{"compound": "oxygen vacancy in amorphous In–Ga–Zn–O (In:Ga:Zn = 5:1:3)", "system": "averaged over O sites with 1 Ga + 2 Zn neighbours", "method": "DFT (r2SCAN)", "remark": "a learned potential made the glass; not checked against measurements", "energy relative to the mean O site, charge state +2 [eV]": 0.45}
{"compound": "bare Cu(111) slab", "system": "inhibitor layer of butyl(dimethylamino)dimethylsilane (bound by SiMe2(nBu)(NMe2) → SiC8H20N* + ½ H2), 0.7 molecules per nm² in a 1.48 nm² surface cell", "method": "r2SCAN+rVV10", "van der Waals surface coverage": 0.39, "maximum opening diameter [Å]": 6.5, "mean thickness of the molecular layer, from the surface to each molecule's top atom [Å]": 5.4}
{"compound": "Cu7Cd4As", "space_group": "#58", "system": "r2SCAN-relaxed structure, c < a < b", "method": "LAK", "ρ₀λ product along a (constant mean free path approximation) [×10⁻¹⁶ Ω m²]": 19.7, "product of bulk resistivity and electron mean free path for current along b, with constant mean free path [×10⁻¹⁶ Ω m²]": 16.3, "product of bulk resistivity and electron mean free path for current along c, with constant mean free path [×10⁻¹⁶ Ω m²]": 17.6, "ρ×λ figure of merit (constant mean free path, from the isotropic average of the conductivity tensor) [×10⁻¹⁶ Ω m²]": 17.8}
{"compound": "monoclinic hafnium dioxide", "space_group": "#14", "system": "Al–vacancy complex (Al_Hf–V_O), ground-state configuration in each charge state", "method": "hybrid DFT (HSE06)", "remark": "the supercell may bias an open shell's anisotropy; not checked against measurements", "change in defect formation energy at -1.5% volumetric strain under hydrostatic deformation, charge state 0 [meV]": -70, "change in defect formation energy at +1.5% volumetric strain under hydrostatic deformation, charge state 0 [meV]": 64, "strain-induced shift in formation energy under -2% in-plane biaxial strain on (001), charge state q = 0 [meV]": -283, "strain-induced shift in formation energy under +2% in-plane biaxial strain on (001), charge state q = 0 [meV]": 159, "formation energy relative to the unstrained crystal at -1% strain under [100] uniaxial stress, defect charge 0 [meV]": -14, "formation energy relative to the unstrained crystal at +1% strain under [100] uniaxial stress, defect charge 0 [meV]": 14}
{"compound": "O(2×1)/Mo(110) with threefold-hollow adsorption at θ_O = 0.5", "system": "C atom (bonded to 2 H, C and Ga; one of 3 alike) of intact adsorbed GaEt3, areal coverage of 0.89 per square nanometer", "method": "r2SCAN ΔSCF on r2SCAN+rVV10 geometries", "remark": "its lab check passed, but had no case like this; at best metastable, as a reacted form is lower", "E_B(C 1s) (E_F = 0, calibrated to one experimental line) [eV]": 283.02}
{"compound": "clean C54 TiSi2(001) surface", "system": "C atom (in C4F3; bonded to F and C, and to Si of the surface) of reacted hexafluorobutadiene (split into C4F3 (on Si and Ti) and 3 × F (on Ti)), areal coverage of 0.64 per square nanometer", "method": "PBEsol ΔSCF on r2SCAN+rVV10 geometries", "remark": "not checked against measurements; the thin slab distorts; the surface is metastable, as it has a lower form; other products may be lower", "work-function-corrected C 1s BE shift (adsorbate-free surface Φ added) relative to C bonded to 2 F and C in gas-phase C4F6 [eV]": -6.86}
{"compound": "RuO3(OH)* → RuO4* + H* on the Al-terminated RuAl(100) surface", "method": "r2SCAN+rVV10//rev-vdW-DF2", "remark": "the same calculation in rev-vdW-DF2 missed its lab check", "E_a from the adsorbed reactant [eV]": 1.65}
{"compound": "alpha-quartz SiO2", "space_group": "P3221", "system": "C on Si's site next to interstitial Cu, charge 0, spin 1/2, about C2 symmetry, nucleus: O with 2 Si at 1.61 Å, 3.14 Å from the atom with the most spin, mean of 2 alike", "method": "r2SCAN on HSE06 geometries", "¹⁷O quadrupole coupling constant [MHz]": -5.20, "spin density integrated over the atom's Voronoi cell [electrons]": 0.003}
{"compound": "aqueous-phase conversion of [Ni(CH2N5)(H2O)5]⁺ to [Ni(CH2N5)(OH)(H2O)4] with release of H⁺", "system": "ligand, in any protonation state: 5-aminotetrazolate", "method": "PBE0-D3(BJ)/SMD//B3LYP-D4 with 12 explicit outer waters", "remark": "the same calculation in ωB97M-V/SMD missed its lab check; the method's mean absolute error on like measurements is 2.2 log units", "pK_a at 25 °C": 8.0}
{"compound": "Si(110) surface with each topmost Si atom bonded to one H atom", "system": "etch step (*Si)(*SiH)2SiH + HBr(g) → (*Si)(*SiH)2SiBr + H2(g) (HBr replacing H), simulation cell of 1.25 nm²", "method": "transition-state theory on r2SCAN+rVV10", "remark": "this method missed its lab check on barriers", "log₁₀[r(1 Torr, 25 °C)/s⁻¹] for reaction from the gas phase (r per free site)": -15.3, "log₁₀[r(1 Torr, 250 °C)/s⁻¹] for reaction from the gas phase (r per free site)": -7.3, "log₁₀[r(1 Torr, 600 °C)/s⁻¹] for reaction from the gas phase (r per free site)": -2.9, "log10 of the elementary-step rate constant in s⁻¹ from the adsorbed state at T = 25 °C": -7.7}
{"compound": "amorphous Ga-Zn oxide (Ga:Zn = 5:1)", "system": "Ga atom (neighbours O at 1.90, 1.91 and 1.94 Å; H at 1.88 Å; nearest metal Zn at 2.77 Å; 1.88 Å from the defect) with the most spin in its sphere at an O vacancy holding one H (charge 0; as H on metal; the missing O was bonded to 3 Ga; nearest metals Ga at 1.8 Å, Ga at 1.9 Å, Ga at 2.8 Å, Ga at 2.9 Å and Zn at 3.4 Å)", "method": "LAK on r2SCAN geometries", "remark": "not checked against measurements; a learned potential made the glass; the structure isn't a minimum in HSE06; the isotropic part lacks core polarization; this form is never the stable one in HSE06", "A_iso(⁶⁹Ga) [MHz]": 1916, "⁶⁹Ga principal hyperfine coupling (smallest in magnitude) [MHz]": 1856, "⁶⁹Ga hyperfine principal value (intermediate in magnitude) [MHz]": 1863, "largest-magnitude principal value of the ⁶⁹Ga hyperfine tensor [MHz]": 2030}
{"compound": "gaseous SnH(OMe)2⁺", "system": "cation of: hydridodimethoxotin", "method": "ωB97M-V//ωB97X-D3(BJ)", "ground-state spin multiplicity (2S + 1)": 1}